Computed values

Within r2SCAN+rVV10, averaged at 300 K, LaPS (space group P21/m, monoclinic) is found to have a mean hole mass of 2.49 mₑ.